Calculated properties

crystal; space group; case; theory; remark; result
PdPtNi2O4; C2/m; ε_biax = +2.4% in the (100) plane; PBE; -; density of states within about 0.2 eV of the Fermi level 0.689 states/eV per atom
Ga2AlSb3; Imm2; -; vdW-DF-C09; -; volume 29.5 Å³ per atom
Pb2BiTaO6; Pmm2; -; vdW-DF-cx; -; mean electron effective mass 0.52 electron masses
Ba3TaTi2O9; P4/mmm; -; revPBE; doubtful: it includes the strain energy of another functional's geometry; formation energy -3.04 eV per atom
Li4AgF5; R-3m; -; PET-MAD-S 1.6 (machine-learned potential); -; lowest optical phonon at the zone centre (negative if imaginary) 56.53 cm⁻¹
Al6As5Sb; P3m1; -; PBE; -; hole mass (harmonic mean over directions) 0.275 m_e
ordered GeS0.25Se1.75; Pm; -; PBE+D3(BJ); -; calculated band gap 0.00 eV
PtSSe; -; atomically thin sheet; MS2; doubtful; electron affinity 4.02 eV